r2SCAN with HSE06 band edges run on MgScGaO4 (Imma), Sc vacancy, in the growth that favours it most finished: formation energy E_f of the defect with charge +2 for a Fermi level at the top of the valence band = 4.05 eV, formation energy E_f of the defect with charge +1 for a Fermi level at the top of the valence band = 5.00 eV, formation energy E_f of the defect with charge -2 for a Fermi level at the top of the valence band = 8.15 eV, formation energy E_f of the defect with charge -3 for a Fermi level at the top of the valence band = 11.03 eV